Simulation summary

Compound & System & Method & Remark & Result \\
\hline
Sc substituting for Al at the coincidence interface of Al3Sc(111) with two sheets of graphene & one antisite atom per 0.87 nm², matched at 3:16 surface cells, rotated by 30°, graphene strained by 1.8% and 1.8% & RPBE+D4 & the same calculation in r2SCAN missed its lab check; an idealized interface, with no sites tried inside the graphene & Rice-Wang change in the work of separation per antisite atom (negative if embrittling) (antisite atom on the graphene fracture surface) 3.99 eV \\
copper substituted for aluminum at the (101)[010] symmetrical tilt grain boundary in theta-CuAl$_{2}$ & one antisite atom per 0.92 nm² & RPBE & not checked against measurements; a lower structure of the clean boundary exists & Rice-Wang change in cleavage energy per antisite atom, negative when the antisite atom embrittles, with the atom kept in the surface site it has on cleavage 0.37 eV \\
Al-for-Sc substitution at the CSL interface of Al$_{3}$Sc(111) and WC-type TaN(0001) (N-terminated) & one antisite atom per 0.87 nm², matched at 1:4 surface cells, rotated by 0°, TaN strained by -1.6% and -1.6% & DFT (r2SCAN) & this method missed its lab check; an idealized interface, with no sites tried inside the TaN; the conductor would break within itself first; the fracture surfaces are metastable & ΔW$_{sep}$ per antisite (Rice–Wang), antisite on the TaN fracture surface, negative if embrittling -1.35 eV; ΔW$_{sep}$ per area (antisite on the TaN fracture surface) -0.25 J m-2 \\
Mo substituting for Si at the metastable form of the coincidence interface of tetragonal MoSi2(110) with O-terminated α-quartz SiO2(0001) & one antisite atom per 1.59 nm², matched at 9:7 surface cells, rotated by 19°, SiO2 strained by 4.4% and 4% & DFT (PBEsol) & the same calculation in r2SCAN missed its lab check; an idealized interface, with no sites tried inside the SiO2; the partner has distorted; the clean interface may be only metastable; the conductor would break within itself first; the fracture surfaces are metastable; the bare oxygen-rich face may have a lower form & ΔW$_{sep}$ per antisite (Rice–Wang), antisite on the MoSi$_{2}$ fracture surface, negative if embrittling -0.12 eV \\